## monoclinic P21/c HfO2 co-doped with La (6.25%) and Ta (6.25%) on the cation sublattice, polar-phase (001) in-plane lattice, ε_∥ = 0%, this phase in its lowest-energy epitaxial orientation, single quasirandom Hf28La2Ta2O64 supercell
DFT-PBEsol results
remark: not checked against measurements
calculated bandgap (counting any defect levels): 3.59 eV

## wurtzite-type ZnO with beryllium substituted on 25% of the cation sites, cell and ions relaxed to zero stress, single Zn36Be12O48 SQS cell
DFT-HSE06 results
remark: this method missed its lab check
calculated bandgap (counting any defect levels): 3.38 eV

## zb-Al0.75Sc0.25N:Zr with Zr on 12.5% of cation sites and compensating cation vacancies on 4.17%, cell and ions relaxed to zero stress, single Al28Sc12Zr6N48 SQS cell
HSE06 on r2SCAN+rVV10 geometries results
remark: this method missed its lab check
calculated bandgap (counting any defect levels): 2.61 eV

## TiO2 in the rutile structure with O partially replaced by N and F (1 and 1, respectively, in 8 formula units), most stable of the configurations tested, unstressed, monoclinic Cm
DD-PBE0 on r2SCAN+rVV10 geometries results
remark: not checked against measurements
calculated bandgap: 2.93 eV

## P42/nmc tetragonal Hf0.5Zr0.5O2 containing 6.25% gadolinium and 6.25% tantalum on the metal sites, cell and ions relaxed to zero stress, single Hf14Zr14Gd2Ta2O64 SQS cell
DFT (LDA) results
remark: not checked against measurements; 4f levels left out
calculated bandgap (counting any defect levels): 3.76 eV

## layered hexagonal (held flat) GaN with Si on 18.8% of the cation sites and compensating vacancies on 6.25% of the cation sites, stress-free, one quasi-random Ga36Si9N48 cell
r2SCAN+rVV10 results
remark: the same calculation in HSE06 missed its lab check
calculated bandgap (counting any defect levels): 2.03 eV

## antipolar orthorhombic (Pbca) ZrO2 with Ge on 12.5% of the cation sites, with the dopants clustered on neighbouring sites, relaxed lattice, Zr28Ge4O64 simulation cell
DFT-r2SCAN results
remark: not checked against measurements
calculated bandgap (counting any defect levels): 3.89 eV

## cation–anion codoped Pca2₁ Hf0.5Zr0.5O2 (Ta on 3.12% of cation sites, N on 1.56% of anion sites), cell and ions relaxed to zero stress, single Zr16Hf15TaO63N SQS cell
DFT-PBEsol results
remark: not checked against measurements
calculated bandgap (counting any defect levels): 3.55 eV

## an SnS-type monolayer of SnS, at +1% biaxial strain, relaxed from a polar start
HSE06 on r2SCAN+rVV10 geometries results
remark: not checked against measurements
calculated bandgap: 2.28 eV

## WSSe on MoSe2 (bilayer, AbA CbC, Se-W-S bottom to top), stacking sequence read from the bottom up, capital letters denote anions, lattice-matched by strain
HSE06 on r2SCAN+rVV10 geometries results
remark: not checked against measurements
calculated bandgap: 1.76 eV

## AbA-CaC-AbA-stacked MoS2/WS2/WS2 heterotrilayer (bottom layer first), stacking sequence read from the bottom up, capital letters denote anions, lattice-matched by strain
HSE06 on r2SCAN+rVV10 geometries results
remark: not checked against measurements
calculated bandgap: 1.46 eV

## polar orthorhombic (Pca21) HfO2 with Y on 3.12% of the cation sites and Ta on 3.12% of the cation sites, stress-free, one quasi-random Hf30YTaO64 cell
DFT-HSE06 results
remark: not checked against measurements
calculated bandgap (counting any defect levels): 5.42 eV

## B-doped layered hexagonal Al0.67Sc0.33N (16.7% of cation sites, layers held flat), Al24Sc16B8N48 SQS supercell, one configuration, coherent with wurtzite (0001) at +1% biaxial strain
HSE06 on r2SCAN+rVV10 geometries results
remark: this method missed its lab check
calculated bandgap (counting any defect levels): 2.76 eV

## rutile-phase TiO2 with 1 substitutional Hf on the Ti sublattice per 8-formula-unit supercell, (001)-oriented film under 0% biaxial strain, space group C2/m
r2SCAN+rVV10 results
remark: not checked against measurements
calculated bandgap: 2.34 eV

## HfO2 in the monoclinic P21/c phase, La substituting on 3.12% of cation sites and F on 1.56% of anion sites, cell and ions relaxed to zero stress, single Hf31LaO63F SQS cell
DFT (LDA) results
remark: not checked against measurements
calculated bandgap (counting any defect levels): 3.96 eV

## tetragonal P42/nmc Hf0.5Zr0.5O2 with Ca substituting 3.12% of the cation sites and charge-compensating vacancies on 1.56% of the O sites, polar-phase (001) in-plane lattice, ε_∥ = 0%, this phase in its lowest-energy epitaxial orientation, single quasirandom Zr16Hf15CaO63 supercell
r2SCAN+rVV10 results
remark: not checked against measurements
calculated bandgap (counting any defect levels): 4.43 eV

## antipolar orthorhombic (Pbca) ZrO2 with La on 6.25% of the cation sites, Ti on 3.12% of the cation sites and compensating vacancies on 1.56% of the O sites, stress-free, one quasi-random Zr29La2TiO63 cell
HSE06 on r2SCAN+rVV10 geometries results
remark: not checked against measurements
calculated bandgap (counting any defect levels): 4.75 eV

## wurtzite-type GaN with ytterbium substituted on 25% of the cation sites, zero stress, single Ga36Yb12N48 SQS, homogeneous polarization switching via the nonpolar h-BN-like phase
HSE06 on r2SCAN+rVV10 geometries results
remark: 4f levels left out
calculated bandgap (at the transition state): 2.29 eV

## 16.7 cation% Sc-doped layered hexagonal GaN (buckling suppressed, dopants filling complete columns parallel to c), relaxed lattice, Ga40Sc8N48 simulation cell
HSE06 on r2SCAN+rVV10 geometries results
remark: this method missed its lab check
calculated bandgap (counting any defect levels): 2.78 eV

## the 180° domain wall on (31-40) in wurtzite AlP, an IDB* with a kink every 3½ cells, whose step moves those kinks, at +3% biaxial strain across the polar axis
r2SCAN+rVV10 results
remark: not checked against measurements; small changes of the gap are unreliable
calculated bandgap (of a single domain, on the supercell's k-mesh): 1.98 eV
calculated bandgap (with the walls, on the supercell's k-mesh): 1.91 eV
E_VBM − E_VBM(single domain): 0.07 eV
CBO relative to a single domain: 0.00 eV

## wurtzite GaN with Sr on 4.17% of the cation sites and Zr on 4.17% of the cation sites, stress-free, one quasi-random Ga44Sr2Zr2N48 cell
r2SCAN+rVV10 results
remark: the same calculation in HSE06 missed its lab check
calculated bandgap (counting any defect levels): 1.98 eV

## 4H-structured KNbO3, P21, fully optimized at zero pressure
HSE06 on r2SCAN+rVV10 geometries results
remark: not checked against measurements; the 4H hexagonal cell's phonons weren't tested
calculated bandgap: 4.02 eV

## rock salt AlN with Ca on 25% of the cation sites and V on 12.5% of the cation sites, stress-free, one quasi-random Al30Ca12V6N48 cell
DFT-r2SCAN results
remark: the same calculation in HSE06 missed its lab check
calculated bandgap (counting any defect levels): 1.33 eV

## ZrO2 with the tetragonal P42/nmc structure, epitaxially strained to the (111) plane of the polar phase at -2% biaxial strain, in its own lowest-energy orientation
DFT (LDA) results
remark: not checked against measurements
calculated bandgap: 3.99 eV

## zb-GaN with 2.08% of the cation sites and 2.08% of the N sites left vacant for charge compensation, relaxed lattice, Ga47N47 simulation cell
DFT (LDA) results
remark: the same calculation in HSE06 missed its lab check; a structure wasn't relaxed in its final electronic state
calculated bandgap (counting any defect levels): 0.05 eV

## antipolar orthorhombic (Pbca) HfO2 with Ce on 6.25% of the cation sites, with the dopants filling adjacent cation planes in turn, normal to the polar phase's c axis, relaxed lattice, Hf30Ce2O64 simulation cell
DFT-r2SCAN results
remark: not checked against measurements
calculated bandgap (counting any defect levels): 2.45 eV

## P21/c monoclinic phase of ZrO2 with Ge dopants occupying 9.38% of cation sites, cell and ions relaxed to zero stress, single Zr29Ge3O64 SQS cell
r2SCAN+rVV10 results
remark: not checked against measurements
calculated bandgap (counting any defect levels): 4.20 eV

## non-polar orthorhombic Hf0.5Zr0.5O2 (space group Pbcn) doped with 6.25 cat.% Ti, polar-phase (001) in-plane lattice, ε_∥ = -3%, this phase in its lowest-energy epitaxial orientation, single quasirandom Hf15Zr15Ti2O64 supercell
HSE06 on r2SCAN+rVV10 geometries results
remark: not checked against measurements
calculated bandgap (counting any defect levels): 5.32 eV

## zinc blende GaN with Ca on 4.17% of the cation sites and Hf on 4.17% of the cation sites, stress-free, one quasi-random Ga44Ca2Hf2N48 cell
r2SCAN+rVV10 results
remark: the same calculation in HSE06 missed its lab check
calculated bandgap (counting any defect levels): 1.64 eV

## non-polar orthorhombic Hf0.5Zr0.5O2 (space group Pbcn) doped with 37.5 cat.% Sn, cell and ions relaxed to zero stress, single Sn12Hf10Zr10O64 SQS cell
r2SCAN+rVV10 results
remark: not checked against measurements
calculated bandgap (counting any defect levels): 3.92 eV

## Zn-Si co-doped wurtzite AlN with 8.33% Zn and 8.33% Si on the cation sites, ε = 0% (biaxial), (0001) film, Al40Zn4Si4N48 SQS supercell, collective wurtzite-to-wurtzite inversion via the layered-hexagonal geometry
HSE06 on r2SCAN+rVV10 geometries results
calculated bandgap (at the transition state): 4.48 eV

## polar orthorhombic (Pca21) Hf0.5Zr0.5O2 with Te on 12.5% of the cation sites, stress-free, one quasi-random Hf14Zr14Te4O64 cell, lowest unconstrained path found for polarization reversal in 32 formula units
HSE06 on r2SCAN+rVV10 geometries results
calculated bandgap (at the transition state): 4.19 eV